DFT results

| crystal | system | theory | result |
|---|---|---|---|
| third intermediate in the aqueous cleavage of the Si-N bond of Si(OH)F2-NHSiH3 (a cluster model of silicon nitride) by F⁻ | 3 further explicit waters, etchant at 1 mol/L, associative path; at this point: adduct | ωB97M-V/SMD//B3LYP-D4 | Si–N(leaving group) Wiberg bond index 0.37; IAO atomic charge at the Si centre 1.92 e; leaving N atom charge (IAO) -0.93 e |
| first activated complex in the rupture of the Si–N bond of Si(NHSiH3)2(OH)–NHSiH3 (a cluster mimicking silicon nitride) by HF2⁻ in aqueous medium | 3 further explicit waters, etchant at 1 mol/L, associative path; at this point: Si-F forms | ωB97M-V/SMD//B3LYP-D4 | Si–N(leaving group) Wiberg bond index 0.76; IAO atomic charge at the Si centre 1.76 e; leaving N atom charge (IAO) -1.18 e; Si-F WBO (bond being formed) 0.22 |
| fourth transition state in the aqueous cleavage of the Si-N bond of Si(OH)3-NH2 (a cluster model of silicon nitride) by F⁻ | 4 further explicit waters, etchant at 1 mol/L, associative path; at this point: Si-N breaks | ωB97M-V/SMD//B3LYP-D4 | Si–N(leaving group) Wiberg bond index 0.20; IAO atomic charge at the Si centre 1.89 e; leaving N atom charge (IAO) -0.81 e |
| the fifth transition state in the aqueous cleavage of the Si-N bond of SiH(NH2)2-NHSiH3 (a cluster model of hydrogen-rich nitride or polysilazane) by HF | 3 further explicit waters, etchant at 1 mol/L, associative path; at this point: Si-N breaks and H transfer | ωB97M-V/SMD//B3LYP-D4 | Si–N(leaving group) Wiberg bond index 0.16; IAO atomic charge at the Si centre 1.61 e; leaving N atom charge (IAO) -1.00 e |
| the third intermediate in the aqueous cleavage of the Si-N bond of Si(NHSiH3)2(OH)-NHSiH3 (a cluster model of silicon nitride) by water (helped by H2SO4) | 3 further explicit waters, etchant at 1 mol/L, its parts already together, associative path; at this point: adduct | ωB97M-V/SMD//B3LYP-D4 | Si–N(leaving group) Wiberg bond index 0.40; IAO atomic charge at the Si centre 1.78 e; leaving N atom charge (IAO) -0.93 e |
| the second transition state in the aqueous cleavage of the Si-N bond of Si(NHSiH3)2(NH2)-NH2 (a cluster model of silicon nitride) by HF with H3O⁺ | 3 further explicit waters, etchant at 1 mol/L, its parts already together, associative path; at this point: 2 H transfers | ωB97M-V/SMD//B3LYP-D4 | Si–N(leaving group) Wiberg bond index 0.43; IAO atomic charge at the Si centre 1.76 e; leaving N atom charge (IAO) -0.77 e |
| first transition state in the aqueous cleavage of the Si-N bond of Si(NH2)3-N(SiH3)2 (a cluster model of silicon nitride) by two HF | 3 further explicit waters, etchant at 1 mol/L, its parts already together, associative path; at this point: Si-F forms | ωB97M-V/SMD//B3LYP-D4 | Si–N(leaving group) Wiberg bond index 0.76; IAO atomic charge at the Si centre 1.73 e; leaving N atom charge (IAO) -1.32 e; Si-F WBO (bond being formed) 0.11 |
| TS3 of the aqueous Si(NHSiH3)2F-NHSiH3 + H2PO4⁻ reaction (Si–N cleavage, cluster model of SiN_x) | 3 further explicit waters, etchant at 1 mol/L, associative path; at this point: Si-N breaks | ωB97M-V/SMD//B3LYP-D4 | Si–N(leaving group) Wiberg bond index 0.10; IAO atomic charge at the Si centre 1.86 e; leaving N atom charge (IAO) -1.01 e |